Formula & Case & Functional & Shortest Zn-Zn bond length in the cluster [Å] & Nearest-neighbor distance to a surface Se atom [Å] & Σq_Bader over the cluster atoms [e] & Cluster net spin magnetic moment from Hirshfeld analysis [Bohr magnetons] & Binding energy of the cluster to the surface, relative to the free cluster in the same frozen geometry (positive if bound) [eV] \\
\hline
Zn_4/1T-PtSe$_{2}$ (monolayer) & lowest-energy non-flat-lying structure & r²SCAN+rVV10 & 2.42 & 2.55 & 1.00 & 0.0 & 2.47 \\